1. Mg2LiAsI2 (space group P-3m1), (01-11) face: r2SCAN+rVV10 surface energy 0.37 J/m2
2. Rb4AsBr3 (space group P21), (010) face: r2SCAN+rVV10 surface energy 0.19 J/m2
3. Cu(NO3)2 (space group Cmc21), (010) surface: r2SCAN+U+rVV10 surface energy 0.16 J/m2
4. TlPSeS2 (space group Immm), (011) face: r2SCAN+rVV10 surface energy 0.23 J/m2
5. Ga2CuRh (space group Cmme), (221) face: r2SCAN+rVV10 surface energy 1.66 J/m2
6. Ga2YLaCa2O8 (space group Pmc21), (001) face: r²SCAN surface energy 1.36 J/m2
7. Ni5Ta11O32 (space group Cmmm), (111) surface: r²SCAN surface energy 1.48 J/m2
8. Bi2NiBa6 (space group Amm2), (013) face: r²SCAN (remark: perhaps lowered by a distortion) surface energy 0.32 J/m2
9. Ru4Ta3Li (space group I4/mmm), (116) face: r²SCAN surface energy 2.85 J/m2
10. InTe2 (space group P-3m1), (01-11) face: rev-vdW-DF2 surface energy 0.36 J/m2
11. NbBa2TlO6 (space group Fm-3m), (311) face: r²SCAN surface energy 1.02 J/m2
12. OsW2N (space group P-6m2), (10-10) face: PBEsol surface energy 3.38 J/m2
13. ZrSc3N (space group R-3m), (0001) face: r²SCAN surface energy 1.34 J/m2
14. MgB12C2 (space group Imma), (010) face: r²SCAN (remark: may be polar) surface energy 2.69 J/m2
15. Zr3Te2 (space group I4/mmm), (001) face: optB86b-vdW surface energy 0.25 J/m2
16. Ir2VTi3O (space group Fd-3m), (111) face: r²SCAN surface energy 2.47 J/m2
17. Pt4Ge (space group P3m1), (0001) face: r2SCAN+rVV10 surface energy 1.14 J/m2
18. SrAl3 (space group P63/mmc), (11-24) surface: r²SCAN surface energy 0.78 J/m2
19. Ag2PbBeS4 (space group I-4), (123) surface: r2SCAN+rVV10 (remark: may be polar) surface energy 0.57 J/m2
20. Al24Pt9Y4 (space group C2/m), (010) face: r²SCAN surface energy 1.65 J/m2
21. In3Sc8Ca3S16 (space group P63/mmc), (10-12) face: r2SCAN+rVV10 (remark: perhaps lowered by a distortion) surface energy 0.77 J/m2
22. ArXe35 (space group P-6m2), (20-21) face: r2SCAN+rVV10 surface energy 0.07 J/m2
23. ScAgBr4 (space group Cmmm), (100) face: r²SCAN surface energy 0.06 J/m2
24. InCs3S3 (space group C2/m), (22-1) face: r2SCAN+rVV10 (remark: perhaps lowered by a distortion) surface energy 0.30 J/m2